DFT results

| crystal | symmetry | case | theory | remark | energy of substitution [eV] |
|---|---|---|---|---|---|
| tetragonal AgInSe₂ | - | Ir-for-In substitution (Ir_In), 1 in 10 | LAK | doubtful: it includes the strain energy of another functional's geometry | 3.46 |
| AuCoS₂ | P2/c, monoclinic | Ag-for-Au substitution (Ag_Au), 1 in 8 | PET-MAD-S 1.6+D3(BJ) (machine-learned potential) | - | -0.07 |
| SrNiCuZn | R3m, rhombohedral | Cd-for-Zn substitution (Cd_Zn), 1 in 8 | GGA-PBEsol | - | 0.47 |
| PtNi₅Ga₂ | I4/mmm, tetragonal | Co-for-Pt substitution (Co_Pt), 1 in 4 | PET-OMat-S (machine-learned potential) | - | 0.61 |